{"compound": "0.42% Zr-doped Cu with 30 nm grains and Σ5(310) GBs", "method": "PBE segregation energy in McLean's isotherm", "solute left in the grains [at%]": 0.037}
{"compound": "0.15% Zr-doped Cu with 150 nm grains and Σ5(310) GBs", "method": "PBE with saddles", "solute left in the grains [at%]": 0.073, "segregation energy [eV]": -1.63, "log10 of the lifetime in hours": 6.39}
{"compound": "0.1% Zr-doped Cu with 130 nm grains and Σ5(310) GBs", "method": "PBE with saddles", "solute left in the grains [at%]": 0.012, "segregation energy [eV]": -1.63, "log10 of the lifetime in hours": 6.38}
{"compound": "0.2% Nb-doped Cu with 200 nm grains and Σ5(100) twist GBs", "method": "PBE with saddles", "solute left in the grains [at%]": 0.164, "segregation energy [eV]": -0.620, "log10 of the lifetime in hours": 3.97}